Computed values

a-SiO2 with a surface OH coverage of 4.1 per nm², reaction O-[C3H9Si]* + InCp → O-In* + [C3H9Si]C5H5 (InCp = (cyclopentadienyl)indium) at a full inhibitor layer of (dimethylamino)trimethylsilane (bound by SiMe3(NMe2) + H* → SiC3H9* + C2H7N; 2.8 per nm²), less one molecule per cell,, lateral cell area: 1.45 nm² | r2SCAN+rVV10 (remark: one patch of a glass that a learned potential made; the slab has a lower form) | d(Si–C) of the reacting pair at the TS 2.36 Å | d(In–O) of the reacting pair at the TS 2.46 Å | d(Si–O) of the reacting pair at the TS 2.04 Å | d(In–C)_TS, shortest of 5 reacting pairs 2.70 Å | reacting In-C distance at the transition state, longest of 5 3.10 Å
a-Al2O3 with a surface OH coverage of 7.2 per nm², reaction O-[C3H9Si]* + Mo(MeCp)(CO)2(NO) → O-Mo(CO)2(NO)* + [C3H9Si]MeCp (Mo(MeCp)(CO)2(NO) = dicarbonyl(methylcyclopentadienyl)(nitrosyl)molybdenum) at a full inhibitor layer of (dimethylamino)trimethylsilane (bound by SiMe3(NMe2) + H* → SiC3H9* + C2H7N; 2.7 per nm²), lateral cell area: 1.11 nm² | r2SCAN+rVV10 (remark: one patch of a glass that a learned potential made; the slab has a lower form) | d(Si–C) of the reacting pair at the TS 2.30 Å | d(Mo–O) of the reacting pair at the TS 2.15 Å | d(Si–O) of the reacting pair at the TS 1.85 Å | d(Mo–C)_TS, shortest of 5 reacting pairs 2.41 Å | reacting Mo-C distance at the transition state, longest of 5 3.39 Å
amorphous HfO2 with 6.7 OH per nm², reaction O-[C3H9Si]* + Hf(MeCp)2Me(OMe) → O-Hf(MeCp)2(OMe)* + [C3H9Si]Me (Hf(MeCp)2Me(OMe) = methoxo(methyl)bis(methylcyclopentadienyl)hafnium) at a full inhibitor layer of (dimethylamino)trimethylsilane (bound by SiMe3(NMe2) + H* → SiC3H9* + C2H7N; 2.5 per nm²), 1.19 nm² cell | r2SCAN+rVV10 (remark: a spectator ligand has slipped on or left its metal; an unconfirmed saddle; one patch of a glass that a learned potential made) | d(Si–C) of the reacting pair at the TS 2.15 Å | d(Hf–O) of the reacting pair at the TS 2.68 Å | d(Si–O) of the reacting pair at the TS 1.81 Å | d(Hf–C) of the reacting pair at the TS 2.34 Å
amorphous TiO2 with 4.1 OH per nm², reaction O-[C3H9Si]* + Ru(EtCp)2 → O-Ru(EtCp)* + [C3H9Si]EtCp (Ru(EtCp)2 = bis(ethylcyclopentadienyl)ruthenium) at a full inhibitor layer of (dimethylamino)trimethylsilane (bound by SiMe3(NMe2) + H* → SiC3H9* + C2H7N; 3.4 per nm²), 1.46 nm² cell | r2SCAN+rVV10 (remark: one patch of a glass that a learned potential made) | d(Si–C) of the reacting pair at the TS 1.99 Å | d(Ru–O) of the reacting pair at the TS 2.26 Å | d(Si–O) of the reacting pair at the TS 2.16 Å | d(Ru–C)_TS, shortest of 5 reacting pairs 2.14 Å | reacting Ru-C distance at the transition state, longest of 5 2.74 Å